DFT results

IrSn2 (space group Fm-3m) | vdW-DF3-opt2 | lattice constant a: 6.395 Å; vs lab value: a = 6.34 Å (fluorite, 298 K)